{"formula": "bare Si0.5Ge0.5(100) in the p(2×2) buckled-dimer reconstruction", "case": "Si atom (in ClH2Si; bonded to 2 H and Cl, and to Ge of the surface) of reacted SiH2Cl2 (split into ClH2Si (on Ge) and Cl (on Si)), adsorbed at an areal density of 0.82/nm²", "xc": "r²SCAN ΔSCF on r²SCAN+rVV10 geometries", "remark": "not checked against measurements; one random arrangement of the alloy; other products may be lower", "Si 2p3/2 binding energy minus that of Si coordinated by 2 H and 2 Cl in gas-phase SiH2Cl2 [eV]": -2.90, "initial-state contribution to the Si 2p3/2 core-level shift relative to Si bonded to 2 H and 2 Cl in gas-phase SiH2Cl2 [eV]": -0.54, "final-state contribution to the Si 2p3/2 core-level shift relative to Si bonded to 2 H and 2 Cl in gas-phase SiH2Cl2 [eV]": -2.36}
{"formula": "adsorbate-free Mo(110)", "case": "Si atom (bonded to 2 H and 2 N, and to 4 Mo of the surface) of intact adsorbed SiH2(NHtBu)2, adsorbed at an areal density of 0.65/nm²", "xc": "RPBE ΔSCF on r²SCAN+rVV10 geometries", "remark": "not checked against measurements; at best metastable, as a reacted form is lower", "core-level Si 2p3/2 binding-energy shift (relative to Si bonded to 2 H and 2 N in gaseous SiH2(NHtBu)2, after adding the adsorbate-free surface's work function) [eV]": -0.92}
{"formula": "clean monoclinic ZrO2(-111) surface", "case": "Si atom (in Br3Si; bonded to 3 Br, and to O of the surface) of reacted SiBr4 (split into Br3Si (on O and Zr) and Br (on Zr)), adsorbed at an areal density of 0.75/nm²", "xc": "HSE06 ΔSCF on r²SCAN+rVV10 geometries", "remark": "not checked against measurements; other products may be lower", "XPS chemical shift of Si 2p3/2 vs. Si bonded to 4 Br in SiBr4(g) [eV]": -1.10}
{"formula": "gaseous trisilane (Si3H8)", "case": "Si atom (bonded to 2 H and 2 Si), one molecule in free space", "xc": "CCSD(T) with a fixed core hole on r²SCAN+rVV10 geometries", "XPS chemical shift of Si 2p3/2 vs. Si bonded to 4 H in SiH4(g) [eV]": -0.93}
{"formula": "β-Si3N4(0001) with 6.0 NH2 and 6.0 NH per nm²", "case": "Si atom (in Cl4H3N2Si2; bonded to N, Cl and Si, and to N of the surface) of the adsorbed product of the step N-Si(SiCl3)Cl2* + N2H4 → N-Si(SiCl3)Cl(NHNH2)* + HCl (earlier: Si2Cl6 binds at N-H and loses Cl as HCl; SiCl3 = trichlorosilyl), coverage 0.67 per nm²", "xc": "HSE06 ΔSCF on r²SCAN+rVV10 geometries", "remark": "not checked against measurements; the product may have lower forms", "Si 2p3/2 binding energy shift relative to Si bonded to 3 Cl and Si in gas-phase Si2Cl6 [eV]": -3.21}
{"formula": "pristine (010) facet of β-phase Ga2O3", "case": "Si atom (in C4H12N2Si; bonded to 2 N, and to 2 O of the surface) of reacted SiH(NMe2)3 (split into C4H12N2Si (on Ga and O), H (on Ga) and C2H6N (on Ga)), adsorbed at an areal density of 0.73/nm²", "xc": "HSE06 ΔSCF on r²SCAN+rVV10 geometries", "remark": "not checked against measurements; the surface is metastable, as it has a lower form; other products may be lower", "core-level Si 2p3/2 binding-energy shift relative to Si bonded to H and 3 N in gaseous SiH(NMe2)3 [eV]": 1.93}
{"formula": "fluorinated (111) surface of cubic bixbyite Y2O3 with 3.1 bridging F atoms per nm²", "case": "Si atom (in C3H9Si; bonded to 3 C, and to O of the surface) of reacted SiMe3Cl (split into C3H9Si (on O) and Cl (on Y)), adsorbed at an areal density of 0.52/nm²", "xc": "HSE06 ΔSCF on r²SCAN+rVV10 geometries", "remark": "not checked against measurements; other products may be lower", "Si 2p3/2 photoelectron line shift in binding energy, with Si coordinated to 3 C and one Cl in TMCS vapor set to zero [eV]": -1.04}
{"formula": "clean monoclinic HfO2(001) surface", "case": "Si atom (in F3Si; bonded to 3 F, and to O of the surface) of reacted SiF4 (split into F3Si (on Hf and O) and F (on Hf)), adsorbed at an areal density of 0.95/nm²", "xc": "HSE06 ΔSCF on r²SCAN+rVV10 geometries", "remark": "not checked against measurements; the surface is metastable, as it has a lower form; other products may be lower", "XPS chemical shift of Si 2p3/2 vs. Si bonded to 4 F in SiF4(g) [eV]": -1.52}
{"formula": "α-cristobalite SiO2(101) surface with 4.9 NH2 groups per nm²", "case": "Si atom (in Cl5Si2; bonded to 3 Cl and Si) of the adsorbed product of the step N-H* + Si2Cl6 → N-Si(SiCl3)Cl2* + HCl (SiCl3 = trichlorosilyl), adsorbed at an areal density of 0.61/nm²", "xc": "HSE06 ΔSCF on r²SCAN+rVV10 geometries", "remark": "not checked against measurements; one of several forms of this termination; the surface is metastable, as it has a lower form; the product may have lower forms", "Si 2p3/2 binding energy shift relative to Si bonded to 3 Cl and Si in gas-phase Si2Cl6 [eV]": -1.64}
{"formula": "clean Cu2O(111)", "case": "Si atom (bonded to 3 C and Cl) of intact adsorbed SiMe3Cl, adsorbed at an areal density of 0.81/nm²", "xc": "PBEsol ΔSCF on r²SCAN+rVV10 geometries", "remark": "not checked against measurements; another termination may be more stable; the surface is metastable, as it has a lower form; includes a rearrangement of the slab; at best metastable, as a reacted form is lower; less sure, as electrons probably drifted into a level that the hole pulls down", "Si 2p3/2 photoelectron line shift in binding energy, with Si coordinated to 3 C and one Cl in TMCS vapor set to zero [eV]": -0.08}
{"formula": "AlN(10-10) with one NH2 on each surface Al atom and one H on each surface N atom", "case": "Si atom (in SiH3; bonded to 3 H, and to N of the surface) of the adsorbed product of the step N-H* + SiH3(NiPr2) → N-SiH3* + HNiPr2, adsorbed at an areal density of 1.08/nm²", "xc": "HSE06 ΔSCF on r²SCAN+rVV10 geometries", "remark": "not checked against measurements; the product may have lower forms", "ΔBE(Si 2p3/2) vs. Si bonded to 3 H and N in SiH3(NiPr2)(g) [eV]": -1.32}
{"formula": "Si(100)-(2×1):H,NH2 with one of each on every dimer and all NH2 along the same edge of the row", "case": "Si atom (in SiH3; bonded to 3 H, and to Si of the surface) of reacted Si2H6 (split into H5NSi (with NH2 from the slab, with no bond to the surface) and SiH3 (on Si)), adsorbed at an areal density of 0.85/nm²", "xc": "r²SCAN ΔSCF on r²SCAN+rVV10 geometries", "remark": "not checked against measurements; other products may be lower", "Si 2p3/2 binding energy shift relative to Si bonded to 3 H and Si in gas-phase Si2H6 [eV]": -2.34, "initial-state contribution to the Si 2p3/2 core-level shift relative to Si bonded to 3 H and Si in gas-phase Si2H6 [eV]": -0.34, "core-hole screening contribution to the Si 2p3/2 binding energy shift with respect to Si bound to 3 H and another Si in gaseous Si2H6 [eV]": -2.00}
{"formula": "clean wurtzite ZnO(10-10)", "case": "Si atom (in H2ISi; bonded to 2 H and I, and to O of the surface) of reacted SiH2I2 (split into H2ISi (on O and Zn) and I (on Zn)), adsorbed at an areal density of 0.75/nm²", "xc": "PBEsol ΔSCF on r²SCAN+rVV10 geometries", "remark": "not checked against measurements; other products may be lower", "Si 2p3/2 binding energy minus that of Si coordinated by 2 H and 2 I in gas-phase SiH2I2 [eV]": -1.08}
{"formula": "bare θ-TaN(0001), ending in Ta", "case": "Si atom (in C2H6Si; bonded to 2 C, and to 3 Ta of the surface) of reacted SiMe3Cl (split into C2H6Si (on Ta), CH3 (on Ta) and Cl (on Ta)), adsorbed at an areal density of 1.12/nm²", "xc": "r²SCAN ΔSCF on r²SCAN+rVV10 geometries", "remark": "not checked against measurements; the surface is metastable, as it has a lower form; other products may be lower", "vacuum-referenced Si 2p3/2 binding-energy shift (work function of the adsorbate-free surface added) vs. Si bonded to 3 C and Cl in gas-phase trimethylsilyl chloride [eV]": -2.43, "initial-state part of the Si 2p3/2 shift (relative to Si bonded to 3 C and Cl in gaseous SiMe3Cl, after adding the adsorbate-free surface's work function) [eV]": 1.01, "final-state (screening) part of the Si 2p3/2 shift (relative to Si bonded to 3 C and Cl in gaseous SiMe3Cl, after adding the adsorbate-free surface's work function) [eV]": -3.44}
{"formula": "TiN(111), with a full layer of NH in the places of the next N", "case": "Si atom (in C4H13N2Si; bonded to H and 2 N, and to N of the surface) of the adsorbed product of the step N-H* + SiH(NMe2)3 → N-SiH(NMe2)2* + HNMe2, coverage 1.08 per nm²", "xc": "PBEsol ΔSCF on r²SCAN+rVV10 geometries", "remark": "not checked against measurements; an idealized termination; the product may have lower forms; the hole is probably overscreened in this small cell", "core-level Si 2p3/2 binding-energy shift (relative to Si bonded to H and 3 N in gaseous SiH(NMe2)3, after adding the adsorbate-free surface's work function) [eV]": -2.17}
{"formula": "hydroxylated α-Al2O3(0001), with 15.3 bridging OH per nm²", "case": "Si atom (in a molecule with no bond to the surface; bonded to 2 N and 2 C) of intact adsorbed SiMe2(NMe2)2, coverage 0.73 per nm²", "xc": "r²SCAN ΔSCF on r²SCAN+rVV10 geometries", "remark": "not checked against measurements", "ΔBE(Si 2p3/2) relative to Si bound to 2 N and 2 C in BDMADMS vapor [eV]": -0.38, "initial-state part of the Si 2p3/2 shift (relative to Si bonded to 2 N and 2 C in gaseous SiMe2(NMe2)2) [eV]": 0.37, "final-state (screening) part of the Si 2p3/2 shift (relative to Si bonded to 2 N and 2 C in gaseous SiMe2(NMe2)2) [eV]": -0.75}
{"formula": "adsorbate-free Al(111)", "case": "Si atom (in Cl5Si2; bonded to 3 Cl and Si) of reacted Si2Cl6 (split into Cl5Si2 (on Al) and Cl (on Al)), adsorbed at an areal density of 0.91/nm²", "xc": "RPBE ΔSCF on r²SCAN+rVV10 geometries", "remark": "not checked against measurements; other products may be lower; a charge-transfer final state, so the main line may lie higher", "Si 2p3/2 binding energy shift with respect to Si bound to 3 Cl and another Si in gaseous Si2Cl6 (adsorbate-free surface's work function added) [eV]": -2.77}
{"formula": "bare (110) surface of rutile SnO2", "case": "Si atom (in C3H9Si; bonded to 3 C, and to O of the surface) of reacted SiMe3Cl (split into C3H9Si (on O) and Cl (on Sn)), adsorbed at an areal density of 0.78/nm²", "xc": "HSE06 ΔSCF on r²SCAN+rVV10 geometries", "remark": "not checked against measurements; other products may be lower", "Si 2p3/2 photoelectron line shift in binding energy, with Si coordinated to 3 C and one Cl in TMCS vapor set to zero [eV]": -0.22}
{"formula": "adsorbate-free Cu(110)", "case": "Si atom (in ClH2Si; bonded to 2 H and Cl, and to 5 Cu of the surface) of the adsorbed product of the step SiH2Cl2 → SiH2Cl* + Cl*, adsorbed at an areal density of 0.93/nm²", "xc": "PBEsol ΔSCF on r²SCAN+rVV10 geometries", "remark": "not checked against measurements; the product may have lower forms", "EB(Si 2p3/2) + Φ(adsorbate-free surface) − EB(Si 2p3/2, Si bonded to 2 H and 2 Cl in SiH2Cl2 gas) [eV]": -3.48}
{"formula": "hydroxylated (001) surface of anatase TiO2 with 4.7 terminal OH groups per nm²", "case": "Si atom (bonded to H and 3 Cl, and to O of the surface) of intact adsorbed SiHCl3, adsorbed at an areal density of 0.78/nm²", "xc": "HSE06 ΔSCF on r²SCAN+rVV10 geometries", "remark": "not checked against measurements; the real surface's full reconstruction is left out", "ΔEb(Si 2p3/2) relative to the Si site with bonds to H and 3 Cl in an isolated SiHCl3 molecule [eV]": -1.35}
{"formula": "bare hexagonal La2O3(0001) surface", "case": "Si atom (in C3H9Si; bonded to 3 C, and to O of the surface) of reacted SiHMe3 (split into C3H9Si (on O) and H (on La)), adsorbed at an areal density of 0.83/nm²", "xc": "HSE06 ΔSCF on r²SCAN+rVV10 geometries", "remark": "not checked against measurements; other products may be lower; a little less sure, as it converged slowly", "core-level Si 2p3/2 binding-energy shift (relative to Si bonded to H and 3 C in gaseous SiHMe3) [eV]": -0.50}